Calculated properties

Co, film with its surfaces parallel to the (0001) planes, t ≈ 8 Å, outermost Co atoms replaced with Cu
functional: DFT-r2SCAN
net magnetization: 0.85 μB/atom

NiFe, film with its surfaces parallel to the (101) planes, ~10 Å slab cut parallel to the {111} planes of the cubic parent structure
functional: DFT-PBE
net magnetization: 1.64 μB/atom